First-principles data

Na₆PtV₂F₁₈ [P1, triclinic] was studied in PBE+U, where its theoretical gap between filled and empty bands at the mesh's k-points, which can be wider than the band gap (0 if under 0.1 eV) equals 2.09 eV. Within PBE+U, wolframite-type MnReO₄ [P2/c, monoclinic] is found to have a theoretical gap between filled and empty bands at the mesh's k-points, which can be wider than the band gap (0 if under 0.1 eV) of 0.00 eV. Within r2SCAN, Na₃VP₂O₈ [C2/c, monoclinic] is found to have a theoretical gap between filled and empty bands at the mesh's k-points, which can be wider than the band gap (0 if under 0.1 eV) of 0.78 eV. Li3Mn2Ni5O12 [C2] was studied in PBE+U, where its theoretical gap between filled and empty bands at the mesh's k-points, which can be wider than the band gap (0 if under 0.1 eV) equals 0.27 eV. La₃CoSnO₈ [Cmcm, orthorhombic] was studied in PBE+U, where its theoretical gap between filled and empty bands at the mesh's k-points, which can be wider than the band gap (0 if under 0.1 eV) equals 1.32 eV. Mg₅ZrCr₄O₁₅ [Pmm2, orthorhombic] was studied in r2SCAN, where its theoretical gap between filled and empty bands at the mesh's k-points, which can be wider than the band gap (0 if under 0.1 eV) equals 0.21 eV. LaCdCr₃O₇ [Cmm2, orthorhombic] was studied in PBE+U, where its theoretical gap between filled and empty bands at the mesh's k-points, which can be wider than the band gap (0 if under 0.1 eV) equals 0.78 eV. Zr6Ni16SiAs6 [Fm-3m] was studied in PBE, where its theoretical gap between filled and empty bands at the mesh's k-points, which can be wider than the band gap (0 if under 0.1 eV) equals 0.00 eV. Sr₂YV₃O₈ [P4/mmm, tetragonal] was studied in PBE+U, where its theoretical gap between filled and empty bands at the mesh's k-points, which can be wider than the band gap (0 if under 0.1 eV) equals 0.20 eV. FeMn2F10 [Pc] was studied in PBE+U, where its theoretical gap between filled and empty bands at the mesh's k-points, which can be wider than the band gap (0 if under 0.1 eV) equals 1.38 eV. Within PBE, MnCo₄In [P6₃mc, hexagonal] is found to have a theoretical gap between filled and empty bands at the mesh's k-points, which can be wider than the band gap (0 if under 0.1 eV) of 0.00 eV. Eu3PdNiAg [P21/m] was studied in PBE+U, where its theoretical gap between filled and empty bands at the mesh's k-points, which can be wider than the band gap (0 if under 0.1 eV) equals 0.00 eV. Within r2SCAN, Ba₃MnNiO₆ [C2/c, monoclinic] is found to have a theoretical gap between filled and empty bands at the mesh's k-points, which can be wider than the band gap (0 if under 0.1 eV) of 0.71 eV. SrLaFe₂O₅ [Pmc2₁, orthorhombic] was studied in PBE+U, where its theoretical gap between filled and empty bands at the mesh's k-points, which can be wider than the band gap (0 if under 0.1 eV) equals 1.40 eV. Within PBE, Fe₅Sn₂As [Pbam, orthorhombic] is found to have a theoretical gap between filled and empty bands at the mesh's k-points, which can be wider than the band gap (0 if under 0.1 eV) of 0.00 eV. Within PBE, BaMn₂As₄ [Fddd, orthorhombic] is found to have a theoretical gap between filled and empty bands at the mesh's k-points, which can be wider than the band gap (0 if under 0.1 eV) of 0.00 eV. Within PBE, ScCrSi [Amm2] is found to have a theoretical gap between filled and empty bands at the mesh's k-points, which can be wider than the band gap (0 if under 0.1 eV) of 0.00 eV. Gd₂Cu₉Mn₃P₇ [Pm, monoclinic] was studied in PBE+U, where its theoretical gap between filled and empty bands at the mesh's k-points, which can be wider than the band gap (0 if under 0.1 eV) equals 0.00 eV. La₂Ag₂V₃O₁₀ [I4/mmm, tetragonal] was studied in PBE+U, where its theoretical gap between filled and empty bands at the mesh's k-points, which can be wider than the band gap (0 if under 0.1 eV) equals 0.99 eV. Na₄BiVO₆ [C2/c, monoclinic] was studied in PBE+U, where its theoretical gap between filled and empty bands at the mesh's k-points, which can be wider than the band gap (0 if under 0.1 eV) equals 0.55 eV. Within PBE+U, CsMnTiF₆ [Imma, orthorhombic] is found to have a theoretical gap between filled and empty bands at the mesh's k-points, which can be wider than the band gap (0 if under 0.1 eV) of 0.00 eV. Within r2SCAN, CsInVO₄ [Imm2, orthorhombic] is found to have a theoretical gap between filled and empty bands at the mesh's k-points, which can be wider than the band gap (0 if under 0.1 eV) of 0.29 eV. Within r2SCAN, MgV₂C₄O₁₂ [C2, monoclinic] is found to have a theoretical gap between filled and empty bands at the mesh's k-points, which can be wider than the band gap (0 if under 0.1 eV) of 0.56 eV. Within r2SCAN, Ca₄Ni₆MoO₁₆ [Fmm2, orthorhombic] is found to have a theoretical gap between filled and empty bands at the mesh's k-points, which can be wider than the band gap (0 if under 0.1 eV) of 0.99 eV. Mg₃Ni₂O₆ [R-3c, rhombohedral] was studied in r2SCAN, where its theoretical gap between filled and empty bands at the mesh's k-points, which can be wider than the band gap (0 if under 0.1 eV) equals 1.23 eV. Within PBE+U, Ba₂LuVO₆ [Fm-3m, cubic] is found to have a theoretical gap between filled and empty bands at the mesh's k-points, which can be wider than the band gap (0 if under 0.1 eV) of 1.64 eV. Within PBE+U, Ni₂InAlO₅ [P6₃/mmc, hexagonal] is found to have a theoretical gap between filled and empty bands at the mesh's k-points, which can be wider than the band gap (0 if under 0.1 eV) of 0.00 eV. Within PBE, Ta₆V₄Au₅ [P4₂/mnm, tetragonal] is found to have a theoretical gap between filled and empty bands at the mesh's k-points, which can be wider than the band gap (0 if under 0.1 eV) of 0.00 eV. EuGa2Ge4 [Cmcm] was studied in PBE+U, where its theoretical gap between filled and empty bands at the mesh's k-points, which can be wider than the band gap (0 if under 0.1 eV) equals 0.00 eV. Within PBE+U, Ca₄Fe₆ReO₁₆ [Fmm2, orthorhombic] is found to have a theoretical gap between filled and empty bands at the mesh's k-points, which can be wider than the band gap (0 if under 0.1 eV) of 0.68 eV. Within r2SCAN, LiCaNiF₆ [P-31c, trigonal] is found to have a theoretical gap between filled and empty bands at the mesh's k-points, which can be wider than the band gap (0 if under 0.1 eV) of 0.99 eV. CsFeGe₃O₈ [C2, monoclinic] was studied in r2SCAN, where its theoretical gap between filled and empty bands at the mesh's k-points, which can be wider than the band gap (0 if under 0.1 eV) equals 2.83 eV.